First-principles data

* a-Si<sub>3</sub>N<sub>4</sub> surface bearing 4.3 NH<sub>2</sub> groups and 4.3 NH groups per nm², reaction [C2H2N3]* + Ru(EtCp)2 → EtCp* + [C2H2N3]Ru(EtCp) (Ru(EtCp)2 = bis(ethylcyclopentadienyl)ruthenium) at a full inhibitor layer of 1,2,4-triazole (bound by triazole + NH2* → C2H2N3* + NH3; 3.4 per nm²), 1.16 nm² cell, gas at 10 Pa: transition-state theory on r2SCAN+rVV10 (remark: not checked against measurements; from a constrained structure, not a true saddle; its edge-sharing tetrahedra may be unusually reactive; one patch of a glass that a learned potential made; the slab has a lower form; with estimated vibrations) log10 of the prefactor of the reaction from the adsorbed state in s⁻¹ at 250 °C 12.9, log k (base 10, k in s⁻¹) for the surface reaction from the adsorbed state at 250 °C -34.7
* AlN (wurtzite), Sc content 45.8% of cation sites, stress-free, one quasi-random Al26Sc22N48 cell, uniform polarization reversal through the layered hexagonal structure: r2SCAN half the switched polarization along c 97.1 μC cm⁻²
* gas-phase DEA reaction e⁻ + YBr → Y + Br⁻: r2SCAN-D4//ωB97X-D3(BJ) (remark: not checked against measurements; an atom's spin-orbit lowering may be too small) thermochemical reaction threshold ΔE(0 K) 0.99 eV
* gas-phase reaction Al(CH3CH(CH2)CH3)2I → Al(CH3CH(CH2)CH3)2 + I: ωB97M-V//PBE0-D3(BJ) (remark: not checked against measurements) ΔH<sub>r</sub>(T = 298 K) 367.3 kJ/mol
* monoclinic zirconia, Te atom occupying an O lattice site (TeO), on the O site with 4 Zr neighbours at a mean 2.21 Å, net spin 0 μB at charge +4 and 1 μB at charge +3: HISS (remark: it has rearranged away from the named sites; one charge is never the lowest (negative U); an unsure charge correction; this method missed its lab check) (4+/3+) CTL above the VBM 3.67 eV, (4+/3+) CTL below the CBM 2.46 eV
* amorphous organosilica (SiCOH) with a quarter of its siloxane linkages replaced by Si-CH<sub>2</sub>-Si (represented by Si<sub>32</sub>C<sub>16</sub>O<sub>48</sub>H<sub>32</sub>), reaction Si-O + NH3 → Si-NH2 + H-O of one molecule with one Si-O bond, at one 1.62 Å bond picked for a low transition state, with the attacked Si bonded to 4 O, and the leaving O to 2 Si at an angle of 135° to the bond: r2SCAN+rVV10 (remark: this method missed its lab check on reaction energies; the glass is a bond-switching model) energy of the product minus that of the free molecule plus the empty glass 0.31 eV
* Si dangling bond (backed by two Si and one O) near the interface of SiO2 on Si(001) under 1.5% biaxial compression, 0.8 Å into the Si from interface 2: TASK (remark: one site in one model; one charge is only metastable; the same calculation in HSE06 failed its lab check) E(0/-1) − E<sub>V</sub>, with E<sub>V</sub> of Si 1.08 eV
* InP (F-43m) with Mg on 6.25% of the In sites (1.2×10²¹ cm⁻³), periodic array of neutral dopants, at the undoped r2SCAN+rVV10 lattice, no spin-orbit coupling: TASK on r2SCAN geometries (remark: the same calculation in HSE06 missed its lab check) computed doping-induced change in the separation of the host-like conduction and valence band edges 0.125 eV
* Si–O bond-breaking step in the wet etching of SiO<sub>2</sub> (modeled by the Si(OSiH<sub>3</sub>)F<sub>2</sub>-OSiH<sub>3</sub> cluster) by aqueous HF with acetic acid, 3 further explicit waters, etchant at 1 mol/L, its parts already together, an alternative to the lowest path found, associative path: LC-ωPBE-D3(BJ)/SMD//B3LYP-D4 (remark: this method missed its lab check) Gibbs free energy of activation ΔG‡ at 25 °C for the greatest climb from the reactants or any previously reached minimum 45.8 kJ/mol
* Ge(111), with one H on each top Ge atom, etch step (*Ge)SiI3 + I2(g) → *GeI + SiI4(g) (I2 breaking the last Si-Ge back bond), 1.25 nm² cell: HSE06-D3(BJ)//r2SCAN+rVV10 (remark: r2SCAN+rVV10 missed its lab check on barriers; a lower path may exist) activation barrier relative to the adsorbed reactants 1.81 eV, saddle-point energy relative to the separated-reactant asymptote 1.11 eV, E(TS) − E(adsorbed products) 2.82 eV, ΔE<sub>overall</sub> (maximum of later-state minus earlier-state energy, incl. desorption) 1.81 eV
* gas-phase ion-pair formation e⁻ + InMe(NH2)2 → In(NH2)2⁺ + CH3⁻ + e⁻: ωB97M-V//ωB97X-D3(BJ) (remark: not checked against measurements) thermochemical reaction threshold ΔE(0 K) 9.36 eV
* cyclic fragment cyclo[CH(SiH)CHCHCHCH] adsorbed on Si-terminated MoSi<sub>2</sub>(112) in its tetragonal form: rev-vdW-DF2 (remark: this method missed its lab check; the surface itself rearranges) formation energy E<sub>f</sub> with respect to gaseous SiH<sub>4</sub>, CH<sub>4</sub> and H<sub>2</sub> 4.41 eV
* non-crystalline InGaZnO<sub>4</sub>, In atom (bonded to 6 O; 2.70 Å from the defect) at interstitial H (charge +1; as a hydroxyl; nearest metals Zn at 2.2 Å, Ga at 2.4 Å, In at 2.7 Å, Ga at 2.8 Å and In at 2.9 Å): r2SCAN (remark: such values missed their lab check, which had only other elements; a learned potential made the glass) ¹¹⁵In NMR quadrupolar coupling parameter C_Q 182 MHz, η<sub>Q</sub> 0.28
* amorphous InZnO_x (In/Zn = 1/2), O atom (bonded to 1 In and 3 Zn at 1.90 to 2.15 Å), defect-free, quenched sample 1: r2SCAN (remark: such values missed their lab check; a learned potential made the glass) C_Q (e²qQ/h) of ¹⁷O -2.68 MHz, η<sub>Q</sub> 0.61
* gas-phase protolysis WH2Cp2 + N2H4 → WH2(NH2NH)Cp + CpH: transition-state theory with Eckart tunneling on PW6B95-D3(BJ)//ωB97X-D3(BJ) (remark: the same calculation in ωB97M-V missed its lab check on rates) log10 of the high-pressure-limit rate constant (cm³ molecule⁻¹ s⁻¹) at 100 °C -36.7, log10 of the high-pressure-limit rate constant (cm³ molecule⁻¹ s⁻¹) at 200 °C -32.0, log10 of the high-pressure-limit rate constant (cm³ molecule⁻¹ s⁻¹) at 300 °C -28.9, log10 of the high-pressure-limit rate constant (cm³ molecule⁻¹ s⁻¹) at 400 °C -26.7
* self-trapped-hole peroxide state (q = +2) in a-In-Ga-Zn-O with In:Ga:Zn = 3:2:1, on atoms within a few Å of an O site at the top of the valence band, originally bonded to Ga at 1.80 Å, Zn at 2.03 Å, In at 2.11 Å: HISS (remark: a learned potential made the glass; not checked against measurements, and a related check on crystals missed; one site in one model) (2+/0) CTL below the CBM 2.23 eV, (2+/0) CTL above the VBM 0.84 eV
* amorphous In-Ga oxide (In:Ga = 3:1), O atom (bonded to 4 In at 2.12 to 2.25 Å), defect-free, quenched sample 1: LAK on r2SCAN geometries (remark: such values missed their lab check; a learned potential made the glass) C_Q (e²qQ/h) of ¹⁷O 1.43 MHz
* L12 TaRh<sub>3</sub> [Pm-3m, cubic]: TASK (remark: not checked against measurements) resistivity–mean free path product, constant-λ approximation 9.53 ×10⁻¹⁶ Ω m²
* reaction Ti(Cp)* + H* → Ti* + CpH* on Al-terminated Al3Ti(110): optB88-vdW//rev-vdW-DF2 (remark: the same calculation in rev-vdW-DF2 missed its lab check; the saddle is only one stage's, and another may be higher; DFT didn't follow the whole path) E<sub>TS</sub> − E<sub>IS</sub>, with the reactants adsorbed separately as the initial state 2.76 eV
* gas-phase dissociation EtSH⁻ (in loosely held pieces) → C2H5⁻ + SH, parent molecule: ethanethiol: ωB97M-V//ωB97X-D3(BJ) (remark: not checked against measurements; the ion is at best metastable) energy change on dissociation at 0 K 2.69 eV
* N-terminated rock-salt TiN(111) / hcp Ru(0001) junction, listed from the bottom up, matched at 7:9 surface cells, strained by up to 1.2%, each crystal's close-packed rows turned from the last one's by 19°: r2SCAN (remark: an idealized interface) interlayer spacing (between the lower TiN and the upper Ru) 1.78 Å, shortest distance from N atoms in the lower TiN to atoms of the upper Ru slab 2.00 Å, shortest distance from Ti atoms in the lower TiN to atoms of the upper Ru slab 2.84 Å
* Al replacing Ir at an asymmetric grain boundary of CsCl-type IrAl (Σ = 75, boundary planes (3 -4 0) and (2 -11 10), misorientation angle 52.2°), lowest arrangement found, 1.49 antisite atoms per nm²: PBEsol + Landauer transport (remark: the same calculation in r2SCAN missed its lab check on pure metals' clean boundaries; includes any change in the boundary's own structure; may not be converged) excess specific resistance relative to the clean boundary -1.12 fΩ m²
* ethylenediamine-promoted Si–O bond hydrolysis of the SiO<sub>2</sub> cluster model Si(OSiH<sub>3</sub>)(OH)<sub>2</sub>-OSiH<sub>3</sub> in water, 3 further explicit waters, etchant at 1 mol/L, associative path: B3LYP-D4/C-PCM (remark: this method missed its lab check) Gibbs free energy at 25 °C of the upper point relative to the lower point (points taken from the ωB97M-V barrier) 70.7 kJ/mol
* amorphous InZnO_x (In/Zn = 1/3), O atom (of a hydroxyl; neighbours Zn at 2.04 Å (which has 5 O), Zn at 2.10 Å (4 O), In at 2.32 Å (6 O); H at 0.970 Å; 0.97 Å from the defect) at interstitial H (charge +1; as a hydroxyl; nearest metals Zn at 2.4 Å, Zn at 2.4 Å, Zn at 2.4 Å, In at 2.5 Å and In at 2.7 Å): LAK on r2SCAN geometries (remark: such values missed their lab check; a learned potential made the glass) C_Q (e²qQ/h) of ¹⁷O -6.12 MHz, η<sub>Q</sub> 0.49
* ruthenium [P6<sub>3</sub>/mmc, hexagonal], randomly distributed B interstitials, 6.2 per 100 lattice sites: r2SCAN on PBEsol geometries g(E<sub>F</sub>), electronic density of states per atom at the Fermi level 0.75 states/(eV atom)
* β-Ga<sub>2</sub>O<sub>3</sub> (space group C2/m) doped with 3.2×10²¹ cm⁻³ Cl (5.56% substitution on the O sublattice), periodic array of neutral dopants, site beside 3 Ga (1 of them tetrahedral), at the undoped r2SCAN lattice, no spin-orbit coupling: TASK on r2SCAN geometries (remark: the same calculation in HSE06 missed its lab check) computed doping-induced change in the separation of the host-like conduction and valence band edges -0.118 eV
* the gas-phase dissociation InMe2(SMe)⁺ → InMe(SMe) + CH3⁺: ωB97M-V//ωB97X-D3(BJ) (remark: not checked against measurements) energy change on dissociation at 0 K 4.41 eV
* otherwise clean Si(001)-2×1 with one As atom at the nearest like top-layer site not bonded to the site, reaction H* + H* → H2(g) (recombinative desorption) at neighbouring atoms of two dimers in one row (Si-H and Si-H), 2.36 nm² cell: transition-state theory on RPBE//r2SCAN+rVV10 (remark: r2SCAN+rVV10 missed its lab check on barriers; a bare dimer is flat rather than buckled in some state) log10(k/s⁻¹) at 400 °C -1.3, log10(k/s⁻¹) at 600 °C 2.3, log10(k/s⁻¹) at 800 °C 4.5, log10(k/s⁻¹) at 1000 °C 6.0
* chlorine-modified α-Al<sub>2</sub>O<sub>3</sub>(0001) (7.3 O/nm² of the bare surface replaced, each by 2 Cl), reaction O(surface) + Cl2(g) → 2 Cl(surface) + 1/2 O2(g), 1.37 nm² cell: RPBE//r2SCAN+rVV10 (remark: not checked against measurements; a rebuilt layer, which a real surface needn't reach) cumulative average reaction energy up to this coverage, starting from zero 0.26 eV
* surface-hydroxylated m-HfO<sub>2</sub>(-111) (2.3 OH_t and 2.3 OH_br per nm²), C atom (bonded to 3 H and Si; one of 3 alike) of intact adsorbed SiHMe3, coverage 0.76 per nm²: r2SCAN+rVV10 length of the C–H bond 1.09 Å, length of the C–Si bond 1.86 Å, z − z(top heavy atom of the adsorbate-free surface) 3.0 Å
* gas-phase reaction Ni(C2Me2)(CO)3 → Ni(CO)3 + butyne, C2Me2: 2-butyne, butyne: 2-butyne: a collision-limit estimate on ωB97M(2)//PBE0-D3(BJ) (remark: not checked against measurements) log10 of an upper bound on the high-pressure rate constant in s⁻¹ at 200 °C 6.4, log10 of an upper bound on the high-pressure rate constant in s⁻¹ at 300 °C 8.4, log10 of an upper bound on the high-pressure rate constant in s⁻¹ at 400 °C 9.7
* aqueous oxidation of the Si-Si bond of Si(OH)-Si at a corner of a ten-atom cage cut from silicon and capped with H, as on a (111) face (a cluster model of silicon) by HO2⁻, 3 further explicit waters, etchant at 1 mol/L, multistep oxidation: ωB97M-V/C-PCM//B3LYP-D4 (remark: this method missed its lab check) Gibbs free energy of association of the separated reactants into the reactant complex at 25 °C -17.8 kJ/mol, G<sub>rel</sub> of the 1st TS (forming Si–O bond, 25 °C, zero at separated reactants) 22.4 kJ/mol, free energy of the adduct intermediate relative to the isolated reactants at 25 °C -11.0 kJ/mol, Gibbs free energy of TS2 (Si–O formation, Si–Si and O–O cleavage, H transfer) relative to the separated reactants at 25 °C 6.1 kJ/mol, Gibbs free energy change from the separated reactants to the product complex at 25 °C -520.4 kJ/mol